interstitial H near the interface of amorphous Al2O3 on amorphous SiO2, 4.9 Å into the amorphous Al2O3 from interface 2, bonded to 1 O at charge +1, bonded to 2 Al at charge -1 | TASK (remark: one site in one model; a metastable level in HSE06; includes a wider rearrangement of the stack; the H stays a proton, with its electrons on the stack's own atoms; not converged with the cell's size; the same calculation in HSE06 missed its lab check) | Et − Ev (0/-1), a-Al₂O₃ 0.88 eV
N_O in a-InGaZnO₄, at an O site originally bonded to Zn at 1.91 Å, In at 2.09 Å, In at 2.18 Å, In at 2.27 Å, Fermi level at the conduction band minimum, against ½N2 and ½O2 | HISS (remark: a learned potential made the glass; not checked against measurements, and a related check on crystals missed; a single hole may be bound too weakly; one site in one model) | formation energy of the defect in the 0 charge state 4.97 eV
an O vacancy in amorphous In-Ga-Zn oxide (In:Ga:Zn = 2:1:2), 161-atom sample no. 4 | r²SCAN (remark: a learned potential made the glass; not checked against measurements; corrected for the glass's own relaxation) | minimax barrier for long-range diffusion starting at the lowest-energy site, charge state +2 1.45 eV
isolated neutral P–Ga diatomic system, lowest electronic state found, spin-unrestricted | scalar-relativistic LDA (remark: unlike r2SCAN's) | net number of unpaired electrons at 1.8 Å 0.00
W adatom on Rh(111) | GGA-PBEsol (remark: the same calculation in r2SCAN+rVV10 missed its lab check on barriers) | activation energy for adatom hopping along the easiest direction 0.466 eV
binding of F⁻ to [BF₃(H₂O)] in water to give [BF₄]⁻ and H₂O | LC-ωPBE-D3(BJ)/SMD//B3LYP-D4 with no outer waters (remark: the same calculation in ωB97M-V/SMD missed its lab check; the method's mean absolute error on like measurements is 8.8 log units) | log10 K_assoc at T = 25 °C 24.0
clean W(110) surface, one impact of a neutral 25 eV F atom, incident along the normal, aimed at a point 0.1 Å from the highest W atom, on a line that passes 0.10 Å from W at the top and 1.48 Å from W 2.1 Å below the top, slab at 0 K, at the moment of the greatest force on the projectile | PBEsol on r2SCAN geometries (remark: not checked against measurements; the pseudopotentials make the closest collision's repulsion too high; one trajectory, not a mean) | relative potential energy (reference: substrate at rest, projectile far from the surface) 22.23 eV
Si(CH3)2(OC(CH3)(CHC(CH3)(O))) adsorbed on Co(0001) | r2SCAN+rVV10//rev-vdW-DF2 (remark: the same calculation in rev-vdW-DF2 missed its lab check; its magnetic state may differ from rev-vdW-DF2's) | ΔE_form (ref. CH₄(g), H₂O(g), SiH₄(g), H₂(g)) 3.77 eV
a-Ga₂O₃, H atom (no metal; nearest O at 2.38 and 2.60 Å) with the most spin in its sphere at interstitial H (charge 0; as unbonded H; nearest metals Ga at 2.6 Å, Ga at 2.9 Å, Ga at 2.9 Å, Ga at 2.9 Å and Ga at 3.0 Å) | HSE06 on r2SCAN geometries (remark: a learned potential made the glass; the structure isn't a minimum in HSE06; this form is never the stable one in HSE06) | ¹H isotropic hyperfine parameter a 1392 MHz | ¹H hyperfine interaction along the principal axis of weakest coupling 1388 MHz | principal value of A(¹H) with the second-largest magnitude 1391 MHz | principal ¹H hyperfine coupling constant of greatest magnitude 1396 MHz
gas-phase dissociative electron attachment e⁻ + SnMe3(OH) → SnMe2(OH)⁻ + CH3 | PBE0-D3(BJ)//ωB97X-D3(BJ) (remark: not checked against measurements) | thermodynamic threshold (T = 0 K) 1.07 eV
low quartz (silica), Al-on-Si substitution (Al_Si), charge +1, spin 1, about C2 symmetry, nucleus: Si with 4 O at 1.60 to 1.61 Å, 3.73 Å from the atom with the most spin, mean of 2 alike | PBEsol on HSE06 geometries (remark: HSE06, which gave the structure, may spread the hole too far) | Voronoi spin population of the atom -0.001 electrons
monoclinic hafnium oxide, Hf vacancy defect adjacent to a H interstitial defect (Vac_Hf–Hᵢ), charge -1, at a 3-fold site of O, C1 symmetry, local vibrational mode: the highest of 3, mainly a stretch of O-H | RPBE at r2SCAN's lattice (remark: the structure may be metastable in r2SCAN; the structure changed as it relaxed) | harmonic frequency 3545 1/cm
single Mo atom on freestanding pristine monolayer MoS₂ in the 1H phase | HSE06+rVV10 on r2SCAN+rVV10 geometries (remark: not checked against measurements; the saddle is unconfirmed; a trap on the path costs more to leave; assumes that the spin changes freely) | Eb for penetration through the sheet, from the landing site 1.69 eV
bare MgO(100), etch step CH2F2(g) → CH2F (on 1 Mg and 1 O) + F (on 1 Mg) (CH2F2 breaking its C-F bond), 1.41 nm² cell | r2SCAN+rVV10 (remark: not checked against measurements) | adsorption energy of the pre-reaction complex (negative if exothermic) -0.45 eV | energy change on forming the product from the separated reactants -0.66 eV
R3m InGaZnO₄ with Sc substituted for 6.25% of the In atoms (7.7×10²⁰ cm⁻³), crystal with Ga and Zn in separate layers, periodic array of neutral dopants, at the undoped r2SCAN lattice, no spin-orbit coupling | TASK on r2SCAN geometries (remark: not checked against measurements) | centroid of the Sc d resonance in the conduction band with respect to the VBM 5.55 eV | lower edge of the Sc d level in the conduction band relative to the VBM 5.35 eV | maximum energy of the Sc d band within the conduction band (VBM = 0) 5.69 eV | Sc d-level filling in the conduction band 0.0 % | degree of localisation on Sc of the Sc d level in the conduction band 70 %
rutile TiO2 with 1 V for Ti and 1 N for O in 8 formula units, lowest arrangement found, stress-free, space group Cm | DD-PBE0 on r2SCAN+rVV10 geometries (remark: not checked against measurements) | calculated E_gap 2.7 eV
the reaction Ru(dmbd)(CO)3* → Ru(CH3C(CH)C(CH2)CH3)(CO)3* + H* on Ru(0001) precovered with 7.5 NH per nm², 1.59 nm² cell, dmbd: 2,3-dimethylbutadiene | harmonic transition-state theory on RPBE//rev-vdW-DF2 (remark: may be too fast, as any rise to the separated fragments isn't counted) | log₁₀ of the reaction probability per gas-surface collision at 300 °C, without blocking by the layer -19.3
diamond cubic silicon (space group No. 227), Cr at a substitutional site (Cr_Si), in its lowest form at each charge | DD-r2SCAN | relaxation volume (charge state -1, electron reservoir at the VBM) 3.9 Å3 | defect relaxation volume in charge state -1 at EF = E_CBM 6.6 Å3 | lowest (most negative or least positive) strain derivative of the formation energy among defect orientations, (001) biaxial tension, charge state -1, Fermi level at the valence band maximum -74 meV/% | largest (most positive) strain derivative of the formation energy among defect orientations, (001) biaxial tension, charge state -1, Fermi level at the valence band maximum -9 meV/% | lowest slope of formation energy vs. tensile strain among defect orientations, uniaxial stress along [110], charge -1, Fermi level at the valence band maximum -84 meV/% | max. dE_f/dε over orientations (uniaxial stress ∥ [110], tensile ε > 0, q = -1, EF = E_VBM) 15 meV/%
fourth transition state in the aqueous cleavage of the Ge-O bond of Ge(OH)2F-OGe(OH)3 (a cluster model of GeO2) by HF, 3 further explicit waters, etchant at 1 mol/L, associative path; at this point: H transfer | ωB97M-V/SMD//B3LYP-D4 | Wiberg index of the scissile Ge–O bond to the leaving group 0.63 | IAO charge on the central Ge atom 1.78 e | leaving O atom charge (IAO) -0.95 e
polar orthorhombic (Pca21) HfO₂ with Co on 6.25% of the cation sites and compensating vacancies on 3.12% of the O sites, stress-free, one quasi-random Hf30Co2O62 cell, uniform polarization reversal through the tetragonal structure | r2SCAN+rVV10 (remark: not checked against measurements) | polarization switching barrier 55.0 meV per formula unit | energy of the switched state relative to the initial state, with the dopant sites unchanged 18.7 meV per formula unit | Ps along c (ΔP/2) 46.4 μC/cm2
gas-phase dissociative ionization e⁻ + Hf(OMe)4(NCMe) → Hf(OMe)4⁺ + MeCN + 2 e⁻, NCMe: acetonitrile | PBE0-D3(BJ)//ωB97X-D3(BJ) (remark: not checked against measurements) | thermodynamic threshold (T = 0 K) 9.21 eV
P4mm polymorph of BaTiO₃ in the bulk, at -3% biaxial strain in its (001) plane | HSE06 on r2SCAN+rVV10 geometries (remark: not checked against measurements) | calculated E_gap 3.5 eV
ZrO₂ (polar orthorhombic, No. 29) doped with Sr and Ta on 3.12% and 6.25% of the cation sites respectively, stress-free, one quasi-random Zr29Ta2SrO64 cell | r²SCAN (remark: not checked against measurements) | average high-frequency dielectric constant ε∞ 5.04
lone lithium adatom on suspended monolayer 1H-MoS₂ with one oxygen dopant replacing an S atom of the upper face, at the transition state for passing through | r2SCAN+rVV10 | minimum Li–S distance 2.28 Å | E_def(sheet) 3.08 eV
bare Cu(111), inhibitor layer of methanethiol (bound by MeSH → CH3S* + ½ H2), 1.48 nm² cell | optB88-vdW//r2SCAN+rVV10 (remark: r2SCAN+rVV10 missed its lab check on layers' densities and losses) | saturation density of molecules, until sites are exhausted or further molecules bind over 0.9 eV more weakly than the first 6.1 molecules per nm²
SiGe (space group F-43m) doped with 7.3×10²⁰ cm⁻³ Bi occupying 3.12% of the Ge sublattice, ordered alloy, periodic array of neutral dopants, at the undoped r2SCAN lattice | r²SCAN (remark: not checked against measurements) | shift of the Fermi level relative to the conduction band edge due to spin-orbit coupling (rigid-band undoped host, same electron count) 0.000 eV
wurtzite ZnO containing 50 at.% magnesium relative to total cations, stress-free, one quasi-random Zn24Mg24O48 cell, single domain | GGA-PBEsol (remark: the same calculation in r2SCAN+rVV10 missed its lab check) | piezoelectric charge coefficient (d33) 17.3 pm/V | piezoelectric charge coefficient (d31) -7.7 pm/V | piezoelectric charge coefficient (d15) -10.4 pm/V | piezoelectric strain coefficient d33,f of a laterally clamped film, along c 8.50 pm/V
TaIrTe4 (space group Pmn21), r2SCAN structure, axes a < b < c | LAK (remark: without dispersion, so weakly bound layers or chains may lie too far apart; its Fermi surface is small, so slight doping could change this greatly) | average carrier speed at the Fermi level 2.97 ×10⁵ m/s
attack of HF₂⁻, accompanied by NH₄⁺, that cleaves the Ta–O bond of TaO(OH)₂-OTaO(OH)₂ (a molecular model of Ta₂O₅) in water, 3 further explicit waters, etchant at 1 mol/L, its parts already together, a path on which the metal first binds the new group | ωB97M-V/SMD//B3LYP-D4 (remark: this method missed its lab check; includes the metal's uptake of water; the metal may hold too few waters; forms with a further bridge, which can be much lower, were left out) | relative Gibbs energy of IM3 (bond unbroken, new non-aqua ligand on the metal center, separated reactants = 0, 25 °C) -131.0 kJ mol⁻¹ | Gibbs free energy change from the separated reactants to the product complex at 25 °C -90.7 kJ mol⁻¹
the gas-phase dissociation HfHF⁺ → HfH⁺ + F | ωB97M-V//ωB97X-D3(BJ) (remark: not checked against measurements; spin-contaminated) | fragmentation energy at 0 K 6.31 eV
wurtzite-type Zn₀.₆₇Mg₀.₃₃O containing Sn at 2.08% of cation sites and charge-balancing cation vacancies at 2.08% of cation sites, stress-free, one quasi-random Zn30Mg16SnO48 cell | r²SCAN (remark: not checked against measurements; linear only in small strains) | open-circuit longitudinal sound velocity along the c axis 6.22 km/s
TlLu₃C (space group No. 221), r2SCAN structure | HSE (remark: its Fermi surface is small, so slight doping could change this greatly) | Sharvin conductance per unit area through the (001) plane 0.0401 ×10¹⁵ S/m² | Sharvin conductance per unit area through the (110) plane 0.0366 ×10¹⁵ S/m² | Sharvin conductance per unit area through the (111) plane 0.0373 ×10¹⁵ S/m²